DFT results

CO-covered Si-terminated tetragonal MoSi<sub>2</sub>(112), 1.24 nm² surface supercell
functional: r2SCAN+rVV10//rev-vdW-DF2
remark: not checked against measurements; the surface itself rearranges; at best metastable in rev-vdW-DF2
mean adsorption energy (per adsorbate, negative for favorable adsorption) at a surface density of 11.3 nm⁻²: -0.62 eV
mean adsorption energy (per adsorbate, negative for favorable adsorption) at a surface density of 14.5 nm⁻²: -0.42 eV

AlCl adlayer on Al-terminated Al<sub>3</sub>Ta(110), 1.4 nm² surface supercell
functional: rev-vdW-DF2
remark: not checked against measurements
mean adsorption energy (per adsorbate, negative for favorable adsorption) at a surface density of 4.3 nm⁻²: -1.93 eV
mean adsorption energy (per adsorbate, negative for favorable adsorption) at a surface density of 5.7 nm⁻²: -1.94 eV
mean adsorption energy (per adsorbate, negative for favorable adsorption) at a surface density of 8.6 nm⁻²: -1.92 eV
mean adsorption energy (per adsorbate, negative for favorable adsorption) at a surface density of 10.0 nm⁻²: -1.80 eV
mean adsorption energy (per adsorbate, negative for favorable adsorption) at a surface density of 12.9 nm⁻²: -1.41 eV

NO adsorbed on Cu(111), 0.9 nm² surface supercell
functional: optB88-vdW//rev-vdW-DF2
remark: lies above a mixture of thinner and denser layers in rev-vdW-DF2
mean adsorption energy (per adsorbate, negative for favorable adsorption) at a surface density of 15.5 nm⁻²: -0.92 eV

NO adsorbed on Ni-terminated δ-Ni<sub>2</sub>Si(100) (axes b < a < c), 1.05 nm² surface supercell
functional: RPBE//rev-vdW-DF2
remark: not checked against measurements
mean adsorption energy (per adsorbate, negative for favorable adsorption) at a surface density of 1.0 nm⁻²: -1.77 eV
mean adsorption energy (per adsorbate, negative for favorable adsorption) at a surface density of 3.8 nm⁻²: -1.78 eV
mean adsorption energy (per adsorbate, negative for favorable adsorption) at a surface density of 4.8 nm⁻²: -1.66 eV
mean adsorption energy (per adsorbate, negative for favorable adsorption) at a surface density of 5.7 nm⁻²: -1.52 eV
mean adsorption energy (per adsorbate, negative for favorable adsorption) at a surface density of 7.6 nm⁻²: -1.37 eV
mean adsorption energy (per adsorbate, negative for favorable adsorption) at a surface density of 9.6 nm⁻²: -1.16 eV